Crystal; Space group; Case; Theory; Remark; Result
Ba2SrCaC4O12; Pm; -; B1WC; -; computed bandgap 6.29 eV
CsSiS3; P-1; -1.5% uniaxial strain along [100]; PBEsol; -; "E(ε) − E(0) 1.484 meV/atom; uniaxial stress σ (positive in tension) -1.155 GPa"
NbTaSi2C4; P3m1; under uniaxial strain of -0.8% in the [11-20] direction; r2SCAN; -; strain averaged over the two transverse directions 0.186 %
L21 TiCu2Al; -; +2% (110) biaxial strain, out-of-plane dimension fixed; r2SCAN; -; "density of states within about 0.2 eV of the Fermi energy 0.416 states/eV per atom; mean carrier speed at the Fermi energy 5.143 10⁵ m/s; E(ε) − E(0) 11.22 meV/atom; direction-averaged in-plane stress σip (positive for tension) 6.401 GPa"
Nb2CN; P6_3/mmc; -; r2SCAN; -; "basal-plane ρe-ph at room temperature 36.06 μΩ cm; ρph(300 K) along c 21.86 μΩ cm; electron-phonon coupling constant λ 0.863; conduction-electron mean free path at room temperature 3.385 nm"
NaLiZnSe2; P3m1; -; LDA; -; Debye temperature from elastic wave velocities 276.8 K
Ti4CoCu3; P4mm; -; LAK; doubtful: it includes the strain energy of another functional's geometry; enthalpy of formation -0.01 eV/atom
LiHfRhSi; F-43m; -; LDA; -; computed bandgap 1.76 eV